Simulation summary

reaction Rh(CH2CHCH2)(CO)2(g) + 1/2 NH3(g) → Rh(s) + 5/6 CH3CHCH2(g) + 1/2 HCN(g) + 2 CO(g) + 1/2 H2(g)
functional: r2SCAN+rVV10//rev-vdW-DF2
remark: this method missed its lab check, putting depositions too far uphill
ΔE_elec of reaction: 1.96 eV
ΔG at 200 °C with each gas at 1 bar: 0.18 eV
ΔG at 300 °C with each gas at 1 bar: -0.14 eV
ΔG at 400 °C with each gas at 1 bar: -0.46 eV

TiBr₄(g) + 4 SiH₃N(CH₃)₂(g) → TiSi₂(s) + 4 CH₃NCH₂(g) + 2 SiBr₂(g) + 8 H₂(g)
functional: rev-vdW-DF2
remark: this method missed its lab check, putting depositions too far uphill
ΔE_elec of reaction: 8.31 eV
ΔG at 200 °C with each gas at 1 bar: 1.83 eV
ΔG at 300 °C with each gas at 1 bar: 0.70 eV
ΔG at 400 °C with each gas at 1 bar: -0.45 eV

reaction MoCl5(g) + 2 SiHCl3(g) + 9/2 H2(g) → MoSi2(s) + 11 HCl(g)
functional: RPBE//rev-vdW-DF2
remark: this method missed its lab check, putting depositions too far uphill
ΔE_elec of reaction: 3.37 eV
ΔG at 200 °C with each gas at 1 bar: 1.08 eV
ΔG at 300 °C with each gas at 1 bar: 0.61 eV
ΔG at 400 °C with each gas at 1 bar: 0.14 eV

the reaction Ru(acac)2(CO)2(g) + 2 SiH(CH3)3(g) → Ru(s) + 2 SiH3OC(CH3)(CHC(CH3)(O))(g) + 7/2 C2H4(g) + CO2(g), acac: acetylacetonate
functional: optB88-vdW//rev-vdW-DF2
remark: this method missed its lab check, putting depositions too far uphill
ΔE_elec of reaction: 4.84 eV
ΔG at 200 °C with each gas at 1 bar: 2.07 eV
ΔG at 300 °C with each gas at 1 bar: 1.58 eV
ΔG at 400 °C with each gas at 1 bar: 1.09 eV

reaction Ru(EtCp)2(g) + SiCl4(g) + H2(g) → RuSi(s) + 2 cyclo[C(CHCH3)CHCHCHCH](g) + 4 HCl(g)
functional: rev-vdW-DF2
remark: this method missed its lab check, putting depositions too far uphill
ΔE_elec of reaction: 4.20 eV
ΔG at 200 °C with each gas at 1 bar: 1.47 eV
ΔG at 300 °C with each gas at 1 bar: 0.96 eV
ΔG at 400 °C with each gas at 1 bar: 0.46 eV

reaction 7/6 [Al(N(CH3)2)3]2(g) + TiCl4(g) → TiAl(s) + 4/3 AlCl3(g) + 7/2 HN(CH3)2(g) + 7/2 CH3NCH2(g)
functional: optB88-vdW//rev-vdW-DF2
remark: this method missed its lab check, putting depositions too far uphill
ΔE_elec of reaction: 8.67 eV
ΔG at 200 °C with each gas at 1 bar: 3.22 eV
ΔG at 300 °C with each gas at 1 bar: 2.18 eV
ΔG at 400 °C with each gas at 1 bar: 1.15 eV

reaction 6 Al(CH3CH(CH2)CH3)3(g) + Ru(dmbd)(CO)3(g) → RuAl6(s) + dmbd(g) + 9 CH3CH(CH3)CH3(g) + 9 CH3C(CH2)CH3(g) + 3 CO(g), dmbd: 2,3-dimethylbutadiene
functional: r2SCAN+rVV10//rev-vdW-DF2
remark: this method missed its lab check, putting depositions too far uphill
ΔE_elec of reaction: 0.78 eV
ΔG at 200 °C with each gas at 1 bar: -10.58 eV
ΔG at 300 °C with each gas at 1 bar: -12.79 eV
ΔG at 400 °C with each gas at 1 bar: -14.98 eV

reaction Mo((CH3)3CN)2Cl2(g) + 2 SiH(CH3)3(g) → Mo(s) + 2 SiCl(CH3)3(g) + 2 CH3C(CH2)CH3(g) + 2 H2(g) + N2(g)
functional: optB88-vdW//rev-vdW-DF2
remark: this method missed its lab check, putting depositions too far uphill
ΔE_elec of reaction: 1.00 eV
ΔG at 200 °C with each gas at 1 bar: -2.13 eV
ΔG at 300 °C with each gas at 1 bar: -2.69 eV
ΔG at 400 °C with each gas at 1 bar: -3.25 eV

the reaction RuF5(g) + 7 [Al(CH3)2Cl]2(g) → RuAl2(s) + 5 Al(CH3)2F(g) + 7 Al(CH3)Cl2(g) + 11 CH3(g)
functional: rev-vdW-DF2
remark: this method missed its lab check, putting depositions too far uphill
ΔE_elec of reaction: 16.35 eV
ΔG at 200 °C with each gas at 1 bar: 3.66 eV
ΔG at 300 °C with each gas at 1 bar: 1.33 eV
ΔG at 400 °C with each gas at 1 bar: -0.97 eV

reaction Ni(dmap)2(g) + SiH3N(CH3)2(g) → NiSi(s) + 2 CH3N(CH3)CH2C(CH3)O(g) + CH3NCH2(g) + 3 H2(g), dmap: 1-dimethylamino-2-propoxide
functional: r2SCAN+rVV10//rev-vdW-DF2
remark: this method missed its lab check, putting depositions too far uphill
ΔE_elec of reaction: 1.88 eV
ΔG at 200 °C with each gas at 1 bar: -1.72 eV
ΔG at 300 °C with each gas at 1 bar: -2.35 eV
ΔG at 400 °C with each gas at 1 bar: -2.99 eV

the reaction Ti(C6H6)2(g) + 3 Al(C2H5)3(g) → Al3Ti(s) + 2 C6H6(g) + 9 C2H4(g) + 9/2 H2(g)
functional: RPBE//rev-vdW-DF2
remark: this method missed its lab check, putting depositions too far uphill
ΔE_elec of reaction: 4.94 eV
ΔG at 200 °C with each gas at 1 bar: -3.26 eV
ΔG at 300 °C with each gas at 1 bar: -4.71 eV
ΔG at 400 °C with each gas at 1 bar: -6.15 eV

reaction 2 [Al(CH3)2Cl]2(g) + NiCl2(g) → NiAl(s) + 3 Al(CH3)Cl2(g) + 5 CH3(g)
functional: RPBE//rev-vdW-DF2
remark: this method missed its lab check, putting depositions too far uphill
ΔE_elec of reaction: 6.23 eV
ΔG at 200 °C with each gas at 1 bar: 2.16 eV
ΔG at 300 °C with each gas at 1 bar: 1.43 eV
ΔG at 400 °C with each gas at 1 bar: 0.70 eV

reaction 13/6 MoSi2(s) + Mo((CH3)3CN)2(N(CH3)2)2(g) → Si3N4(s) + 19/6 MoC(s) + 4/3 SiC(s) + 15/2 CH4(g)
functional: RPBE//rev-vdW-DF2
remark: this method missed its lab check, putting depositions too far uphill
ΔE_elec of reaction: -8.23 eV
ΔG at 200 °C with each gas at 1 bar: -12.43 eV
ΔG at 300 °C with each gas at 1 bar: -13.14 eV
ΔG at 400 °C with each gas at 1 bar: -13.85 eV

the reaction NiCp2(g) + 2 SiH4(g) → NiSi2(s) + 1/2 CpH(g) + 15/4 C2H4(g)
functional: optB88-vdW//rev-vdW-DF2
remark: this method missed its lab check, putting depositions too far uphill
ΔE_elec of reaction: -2.31 eV
ΔG at 200 °C with each gas at 1 bar: -2.89 eV
ΔG at 300 °C with each gas at 1 bar: -3.10 eV
ΔG at 400 °C with each gas at 1 bar: -3.31 eV

the reaction 2 Ru(chd)(CO)3(g) + Si3H8(g) → Ru2Si3(s) + 2 C6H6(g) + 6 CO(g) + 6 H2(g), chd: 1,3-cyclohexadiene
functional: optB88-vdW//rev-vdW-DF2
remark: this method missed its lab check, putting depositions too far uphill
ΔE_elec of reaction: 1.65 eV
ΔG at 200 °C with each gas at 1 bar: -5.86 eV
ΔG at 300 °C with each gas at 1 bar: -7.23 eV
ΔG at 400 °C with each gas at 1 bar: -8.59 eV

reaction Al3Sc(s) + AlI3(g) → ScI3(s) + 4 Al(s)
functional: r2SCAN+rVV10//rev-vdW-DF2
remark: this method missed its lab check, putting depositions too far uphill
ΔE_elec of reaction: -2.00 eV
ΔG at 200 °C with each gas at 1 bar: -1.14 eV
ΔG at 300 °C with each gas at 1 bar: -0.98 eV
ΔG at 400 °C with each gas at 1 bar: -0.82 eV